First-principles data

free pair of neutral barium and tantalum atoms, lowest-lying state found, central collision (b = 0), energy in the centre-of-mass frame by scalar-relativistic r2SCAN (remark: not checked against measurements) => apsis of the collision at 300 eV 1.009 Å, apsis of the collision at 1000 eV 0.754 Å, apsis of the collision at 3000 eV 0.556 Å
free pair of neutral magnesium and yttrium atoms, lowest-lying state found, central collision (b = 0), energy in the centre-of-mass frame by scalar-relativistic PBE0 (remark: not checked against measurements) => apsis of the collision at 1 eV 2.362 Å, apsis of the collision at 3 eV 2.063 Å, apsis of the collision at 10 eV 1.663 Å, apsis of the collision at 30 eV 1.330 Å, apsis of the collision at 100 eV 0.994 Å, apsis of the collision at 300 eV 0.717 Å
an isolated pair of neutral Zn and Se atoms, lowest electronic state found, head-on collision, by centre-of-mass energy by scalar-relativistic ωB97M-V (remark: not checked against measurements) => apsis of the collision at 1000 eV 0.581 Å, apsis of the collision at 3000 eV 0.4046 Å
free pair of neutral germanium and rhenium atoms, lowest-lying state found, central collision (b = 0), energy in the centre-of-mass frame by scalar-relativistic ωB97M-V (remark: not checked against measurements; lacks spin-orbit coupling, which matters here) => apsis of the collision at 1 eV 1.851 Å, apsis of the collision at 3 eV 1.770 Å, apsis of the collision at 10 eV 1.612 Å, apsis of the collision at 30 eV 1.398 Å, apsis of the collision at 100 eV 1.129 Å